Simulation summary

[ωB97M-V/SMD//B3LYP-D4 with no outer waters] water-solvated [Zr(C4H5NO4)(OH)2(H2O)2] complex, pentagonal bipyramidal, singlet, ligand bound by 1 amine N and 2 carboxyl O; ligand, in any protonation state: iminodiacetate: lowest Wiberg bond order from Zr to the ligand's carboxyl O = 0.45, highest Wiberg bond order from Zr to the ligand's carboxyl O = 0.48, Wiberg bond order from Zr to the ligand's amine N = 0.34, lowest Wiberg bond order from Zr to hydroxide = 0.79, highest Wiberg bond order from Zr to hydroxide = 0.92, lowest Wiberg bond order from Zr to water = 0.28